Computed values

We ran PET-OMat-S (machine-learned potential) on W$_{4}$Al$_{4}$BiSb$_{3}$ in Imm2, no. 44 and found that its VRH shear modulus G is 107.9 GPa, its Young's modulus (Voigt–Reuss–Hill average) is 259.4 GPa, its highest zone-center phonon frequency of the computed cell is 326.7 cm⁻¹ and its ΔH$_{mix}$ relative to WAlBi (I4mm) and WAlSb (I4mm) is 6.204 meV per atom.
When CuAgTi3TeP6O24 in R3 is calculated with MACE-MPA-0 (machine-learned potential), the VRH shear modulus G is 32.17 GPa, the Young's modulus (Voigt–Reuss–Hill average) is 85.67 GPa, the single-crystal elastic constant C11 is 135.7 GPa, the single-crystal elastic constant C12 is 51.27 GPa, the single-crystal elastic constant C13 is 63.48 GPa and the single-crystal elastic constant C33 is 135.5 GPa.
When ilmenite-type LiTaO3 in R-3 is calculated with GGA-PBEsol, the VRH shear modulus G is 38.00 GPa, the Young's modulus (Voigt–Reuss–Hill average) is 99.95 GPa, the single-crystal elastic constant C11 is 230.8 GPa, the single-crystal elastic constant C12 is 113.1 GPa, the single-crystal elastic constant C13 is 20.15 GPa and the single-crystal elastic constant C33 is 122.0 GPa. Measurements on LiTaO3 (R3c) find a Young's modulus of 200 GPa (approximate value). Measurements on LiTaO3 (trigonal, R3c) find a shear modulus of 92.02 GPa (298 K, Hill average of measured adiabatic single-crystal elastic constants).
We ran MACE-MPA-0 (machine-learned potential) on W2MoSi6 in C2/m and found that its VRH shear modulus G is 193.4 GPa and its Young's modulus (Voigt–Reuss–Hill average) is 474.2 GPa.
We ran PET-OMAD-S+D3(BJ) (machine-learned potential) on ZnSiN2 in R3m and found that its VRH shear modulus G is 93.15 GPa, its Young's modulus (Voigt–Reuss–Hill average) is 240.5 GPa, its single-crystal elastic constant C11 is 341.0 GPa, its single-crystal elastic constant C12 is 120.5 GPa, its single-crystal elastic constant C13 is 104.7 GPa and its single-crystal elastic constant C33 is 382.5 GPa.
When FeCoB$_{2}$ in P2$_{1}$/m, no. 11 is calculated with PET-OMat-S (machine-learned potential), the VRH shear modulus G is 144.3 GPa and the Young's modulus (Voigt–Reuss–Hill average) is 369.4 GPa.
When Ge2N2O in Cmc21 is calculated with MACE-MPA-0+D3(BJ) (machine-learned potential), the VRH shear modulus G is 51.72 GPa and the Young's modulus (Voigt–Reuss–Hill average) is 129.1 GPa.
We ran DFT-LDA on SnGe3I8 in R-3m and found that its VRH shear modulus G is 9.20 GPa, its Young's modulus (Voigt–Reuss–Hill average) is 23.71 GPa, its single-crystal elastic constant C11 is 41.28 GPa, its single-crystal elastic constant C12 is 13.33 GPa, its single-crystal elastic constant C13 is 10.08 GPa and its single-crystal elastic constant C33 is 24.81 GPa.
When BaSrTiNbO6 in Pmmm is calculated with SevenNet-0 (machine-learned potential), the VRH shear modulus G is 78.76 GPa, the Young's modulus (Voigt–Reuss–Hill average) is 202.9 GPa, the highest zone-center phonon frequency of the computed cell is 577.9 cm⁻¹ and the ΔH$_{mix}$ relative to Sr$_{2}$TiNbO$_{6}$ (P4/mmm) and Ba$_{2}$TiNbO$_{6}$ (P4/mmm) is 2.143 meV per atom.
We ran GGA-PBE on YAlN$_{2}$ in P4/mmm, no. 123 and found that its VRH shear modulus G is 130.9 GPa, its Young's modulus (Voigt–Reuss–Hill average) is 313.7 GPa, its single-crystal elastic constant C11 is 354.9 GPa, its single-crystal elastic constant C12 is 61.08 GPa, its single-crystal elastic constant C13 is 98.65 GPa and its single-crystal elastic constant C33 is 332.0 GPa.
We ran PET-OMat-S (machine-learned potential) on MgY$_{2}$NiCu in Cmmm, no. 65 and found that its VRH shear modulus G is 25.57 GPa, its Young's modulus (Voigt–Reuss–Hill average) is 67.57 GPa, its highest zone-center phonon frequency of the computed cell is 216.4 cm⁻¹, its Poisson's ratio (Voigt–Reuss–Hill average) is 0.321, its polycrystalline P-wave velocity is 4.348 km s⁻¹ and its speed of sound (shear waves, polycrystal) is 2.232 km s⁻¹.
When Sc$_{3}$In$_{2}$N$_{5}$ in C2/m, no. 12 is calculated with SevenNet-l3i5 (machine-learned potential), the VRH shear modulus G is 93.39 GPa, the Young's modulus (Voigt–Reuss–Hill average) is 239.1 GPa, the Poisson's ratio (Voigt–Reuss–Hill average) is 0.280, the polycrystalline P-wave velocity is 7.189 km s⁻¹, the speed of sound (shear waves, polycrystal) is 3.975 km s⁻¹ and the elastic Debye temperature θ$_{D}$ is 572.6 K.